DFT results

When neutral Pd on the Al site (Pd_Al) in Al3CuNiPdY3 in P3 (supercell size: 27 atoms) is calculated with r²SCAN, the mean outward relaxation of the nearest neighbours around the defect is 0.007 angstrom and the maximum atomic displacement in the host lattice is 0.137 angstrom. We ran r²SCAN on a neutral As-site vacancy (V_As) (site 3 of 6) in Al2As6Ga3In in P1 (supercell size: 24 atoms) and found that its mean outward relaxation of the nearest neighbours around the defect is -0.096 angstrom and its maximum atomic displacement in the host lattice is 0.503 angstrom. We ran r²SCAN on a neutral Zn-on-Cd antisite (site 1 of 5) in Mg2Cd5ZnS8 in Cm (32-atom cell) and found that its mean outward relaxation of the nearest neighbours around the defect is -0.158 angstrom and its maximum atomic displacement in the host lattice is 0.163 angstrom. When a neutral Ag-site vacancy (V_Ag) (next to 2 Ag, 3 Al and 7 Zn) in Ag3Al2Zn4 in C2/m (supercell size: 36 atoms) is calculated with r²SCAN, the mean outward relaxation of the nearest neighbours around the defect is -0.062 angstrom and the maximum atomic displacement in the host lattice is 0.142 angstrom.